## YGaO₂ (No. 160)
r2SCANh results
ΔEf: -2.40 eV per atom

## BaLuF₅ (No. 123)
DD-r2SCANH with spin-orbit coupling results
difference between the lowest direct and fundamental band gaps (E_dir − Eg) in DD-r2SCANH: 0.16 eV